First-principles data

CoNi$_{2}$InSb (space group P$\bar{6}$m2), neutral Ni on the Sb site, 30-atom cell
functional: HSE06
remark: doubtful: the cells may be in different spin or electronic states, so their differences needn't come from the stated change
density of states within about 0.4 eV of the Fermi energy: 0.368 states/eV per atom

CaAg$_{2}$Sn (space group Pmmn)
functional: HISS
calculated band gap E$_{g}$: 0.00 eV